Computed values

crystal; case; functional; remark; isotropic ¹¹B hyperfine coupling a [MHz]; axial ¹¹B hyperfine coupling b (A∥ = a + 2b) [MHz]
cubic boron nitride; oxygen–vacancy complex (O(N)–V(B)), charge 0, spin 1, about C3v symmetry, nucleus: B with 4 N at 1.52 to 1.58 Å, 1.52 Å from the atom with the most spin, mean of 6 alike; hybrid DFT (HSE06); in a test radical the isotropic part was over 25% off the all-electron value; -7.25; 1.43